Computed values

orthorhombic ordered Ga₀.₇₅Al₀.₂₅N [Pmn2₁, no. 31], gap: G0W0, wavelength: 589, thickness: 500 by G0W0@r2SCAN => calculated target G0W0 bandgap for the scissors-shifted spectrum 4.19 eV [measured: Ga0.75Al0.25N (alloy, amorphous): optical gap 4.1 eV (film, from transmission cutoff near 300 nm, UV-visible transmission)]